{"compound": "trigonal GaAlTeSe", "space_group": "P3m1", "system": "point defect Te_{Se}^0 (site 1 of 4), cell size N_atoms = 48", "method": "DD-PBE0", "calculated widest gap in the density of states around EF [eV]": 1.429, "calculated energy gap between occupied and unoccupied states [eV]": 1.429}
{"compound": "alpha-lithium nitridovanadate", "system": "point defect Va_{Li}^0 (next to 5 Li, 4 N and 1 V), cell size N_atoms = 48", "method": "DD-RSH-CAM", "calculated widest gap in the density of states around EF [eV]": 2.833, "calculated energy gap between occupied and unoccupied states [eV]": 1.532, "total spin moment per cell [μB]": 1, "largest local magnetic moment (spin contribution) [μB]": 0.433}
{"compound": "monoclinic CaMgTaN3", "space_group": "P2_1/m", "system": "point defect Vac_{N}^0 (next to 3 Ca and 3 Ta), cell size N_atoms = 24", "method": "PBEsol", "calculated widest gap in the density of states around EF [eV]": 0.782, "calculated energy gap between occupied and unoccupied states [eV]": 0.000}
{"compound": "MgCd2STe2", "space_group": "Cm", "system": "Hg substituting for Cd (site 3 of 4), 1 in 12", "method": "HSE06", "calculated widest gap in the density of states around EF [eV]": 1.580, "calculated energy gap between occupied and unoccupied states [eV]": 1.580}
{"compound": "trigonal Zn6S3Se2Te", "space_group": "P3m1", "method": "GW (G₀W₀@PBEsol)", "calculated widest gap in the density of states around EF [eV]": 1.044, "calculated energy gap between occupied and unoccupied states [eV]": 1.044}
{"compound": "hexagonal gadolinium indate", "space_group": "P6_3cm", "system": "point defect Mn_{In}, 1 in every 6 substituted", "method": "DD-RSH-CAM", "calculated widest gap in the density of states around EF [eV]": 4.331, "calculated energy gap between occupied and unoccupied states [eV]": 4.331, "total spin moment per cell [μB]": 46, "largest local magnetic moment (spin contribution) [μB]": 6.989}
{"compound": "monoclinic Mg3S2Se", "space_group": "Cc", "system": "point defect Se_{S}^0 (site 2 of 2), cell size N_atoms = 72", "method": "HSE06", "calculated widest gap in the density of states around EF [eV]": 4.080, "calculated energy gap between occupied and unoccupied states [eV]": 4.080}
{"compound": "triclinic Rb2CuTaSe4", "space_group": "P-1", "system": "point defect Cd_{Cu}, 1 in every 4 substituted", "method": "N12", "calculated widest gap in the density of states around EF [eV]": 1.825, "calculated energy gap between occupied and unoccupied states [eV]": 0.000}
{"compound": "orthorhombic potassium niobate", "system": "point defect Se_{Nb}, 1 in every 6 substituted", "method": "DD-r2SCANH", "remark": "doubtful: a hybrid seldom loses a moment, so this one has probably kept a false state from its start", "calculated widest gap in the density of states around EF [eV]": 2.878, "calculated energy gap between occupied and unoccupied states [eV]": 0.000, "total spin moment per cell [μB]": 0.000, "largest local magnetic moment (spin contribution) [μB]": 0.000}
{"compound": "chalcopyrite magnesium germanium phosphide", "system": "point defect Ta_{Mg}, x_Ta = 25%", "method": "HSE06", "calculated widest gap in the density of states around EF [eV]": 0.710, "calculated energy gap between occupied and unoccupied states [eV]": 0.000, "measured": "undoped MgGeP2 (sphalerite, F-43m): band gap 2.0 eV"}
{"compound": "orthorhombic Ga6PAs4Sb", "space_group": "Pmm2", "system": "point defect Si_{As} (site 3 of 4), 1 in every 8 substituted", "method": "HSE06", "calculated widest gap in the density of states around EF [eV]": 1.010, "calculated energy gap between occupied and unoccupied states [eV]": 0.000}
{"compound": "Sn2Si5Ge7", "space_group": "P1", "system": "C substituting for Ge (site 2 of 7), 1 in 14", "method": "DD-r2SCANH", "calculated widest gap in the density of states around EF [eV]": 0.769, "calculated energy gap between occupied and unoccupied states [eV]": 0.769}
{"compound": "monoclinic LaLuNb2O8", "space_group": "P2", "system": "point defect F_{O} (site 1 of 4), 1 in every 16 substituted", "method": "HSE06", "remark": "doubtful: two programs disagree under PBEsol", "calculated widest gap in the density of states around EF [eV]": 3.227, "total spin moment per cell [μB]": 1, "largest local magnetic moment (spin contribution) [μB]": 0.473}
{"compound": "rhombohedral Sr2TlSbO6", "space_group": "R-3", "method": "HISS", "calculated widest gap in the density of states around EF [eV]": 3.036, "calculated energy gap between occupied and unoccupied states [eV]": 3.036}
{"compound": "rhombohedral SrPdF6", "space_group": "R-3m", "system": "point defect O_{F}, 1 in every 24 substituted", "method": "B3LYP", "calculated widest gap in the density of states around EF [eV]": 3.717, "calculated energy gap between occupied and unoccupied states [eV]": 3.717, "total spin moment per cell [μB]": 1, "largest local magnetic moment (spin contribution) [μB]": 0.840}
{"compound": "monoclinic Ga4As3Bi", "space_group": "C2", "system": "point defect Al_{Ga} (next to 2 As and 2 Bi), 1 in every 24 substituted", "method": "CAM-B3LYP", "remark": "doubtful", "calculated widest gap in the density of states around EF [eV]": 1.743, "calculated energy gap between occupied and unoccupied states [eV]": 1.743}